Simulation summary

Mg5Pd10Si16 (F-43m, no. 216) by r2SCAN => absorption of a small sphere in water (400 to 700 nm) 10 μm²/μm³, absorption of a small sphere in water (700 to 1350 nm) 3.4 μm²/μm³
YRh2Ga3 (P6/mmm, no. 191) by r2SCAN => absorption of a small sphere in water (400 to 700 nm) 21 μm²/μm³, absorption of a small sphere in water (700 to 1350 nm) 6.9 μm²/μm³
CoNiPd2As2 (Ibam, no. 72) by r2SCAN => absorption of a small sphere in water (400 to 700 nm) 15 μm²/μm³, absorption of a small sphere in water (700 to 1350 nm) 6.2 μm²/μm³
La5Ru2In (I4/mcm, no. 140) by r2SCAN => absorption of a small sphere in water (400 to 700 nm) 15 μm²/μm³, absorption of a small sphere in water (700 to 1350 nm) 4.0 μm²/μm³